Computed values

triclinic CsPb2MnCl8 (P-1, no. 2); r2SCAN+U+rVV10; distance to the next valence band of its spin: 0.09 eV
cubic Cs2AgFeCl6 (Fm-3m, no. 225); r2SCAN+U+rVV10; distance to the next valence band of its spin: 0.59 eV
trigonal K3Cr(AsO4)2 (P-3m1, no. 164); r2SCAN+U; distance to the next valence band of its spin: 0.09 eV
rhombohedral CrVO3 (R-3, no. 148); r2SCAN+U; distance to the next valence band of its spin: 0.00 eV
triclinic SrFe(PO4)2 (P-1, no. 2); r2SCAN+U; distance to the next valence band of its spin: 0.05 eV
monoclinic Na3Mn(BO3)(PO4) (P21/m, no. 11); r2SCAN+U; distance to the next valence band of its spin: 0.00 eV
monoclinic Tl2LaCeS4 (P2/m, no. 10); r2SCAN+rVV10; distance to the next valence band of its spin: 1.03 eV; distance to the valence top of the other spin: 1.05 eV
triclinic Ni3(SeO3)3·H2O (P-1, no. 2); r2SCAN+U; distance to the next valence band of its spin: 0.07 eV
orthorhombic BiMnGaO5 (Pbam, no. 55); r2SCAN+U; distance to the next valence band of its spin: 0.15 eV
tetragonal RaMn2As2 (I4/mmm, no. 139); r2SCAN+rVV10; distance to the next valence band of its spin: 0.05 eV
rhombohedral Na3CeBr6 (R3, no. 146); r2SCAN+U; distance to the next valence band of its spin: 1.43 eV; distance to the valence top of the other spin: 1.42 eV
CuNi2SbO6 (R3); r2SCAN+U; distance to the next valence band of its spin: 0.00 eV
trigonal NiRhIO6 (P-31c, no. 163); DFT-r2SCAN; distance to the next valence band of its spin: 0.01 eV
triclinic C12H12Cu2N2O10 (P-1, no. 2); r2SCAN+rVV10; distance to the next valence band of its spin: 0.39 eV
Cu2MnSnTe3S (Cm); r2SCAN+rVV10; distance to the next valence band of its spin: 0.02 eV
triclinic Cu2Ti3W(PO4)6 (P1, no. 1); r2SCAN+U; distance to the next valence band of its spin: 0.06 eV; distance to the valence top of the other spin: 0.03 eV